A Ga atom (neighbours O at 1.85, 1.87 and 1.91 Å; H at 1.58 Å; nearest metal Zn at 2.96 Å; 1.58 Å from the defect) at an O vacancy holding two H (charge +2; as one H on metal and a hydroxyl; the missing O was bonded to 1 Ga and 3 Zn; nearest metals Ga at 1.7 Å, Zn at 2.3 Å, Zn at 2.8 Å, Zn at 3.0 Å and Zn at 3.4 Å) in Ga-Zn-O in the amorphous phase (Ga:Zn at. ratio 1:2) was studied in HSE06 on r2SCAN geometries (remark: such values missed their lab check; a learned potential made the glass), where its quadrupole coupling C_Q of ⁷¹Ga equals -19.0 MHz and its field-gradient asymmetry η equals 0.78.